Ti3SiN2 (P63/mmc) by HSE (remark: doubtful: it includes the strain energy of another functional's geometry) => formation energy -1.47 eV atom⁻¹
TiNb2AlC2 (P3m1) by HSE (remark: doubtful: it includes the strain energy of another functional's geometry) => formation energy -0.80 eV atom⁻¹
MnReGa2Si2 (Imma, No. 74) by r²SCAN+rVV10 (remark: doubtful: it includes the strain energy of another functional's geometry) => formation energy -0.24 eV atom⁻¹
Sc2SbTe (P-6m2) by PET-MAD-S 1.6 (machine-learned potential) => formation energy -1.28 eV atom⁻¹
Cd2As2O7 (C2/c, No. 15) by MS-PBEl (remark: doubtful: it includes the strain energy of another functional's geometry) => formation energy -1.16 eV atom⁻¹
TaRe2S5Se (P3m1, No. 156) by rVV10 => formation energy -0.58 eV atom⁻¹
TaNb3Co4Ge4 (P-43m, No. 215) by LDA => formation energy -0.62 eV atom⁻¹
CaCdGa3 (I-4m2, No. 119) by r²SCAN => formation energy -0.38 eV atom⁻¹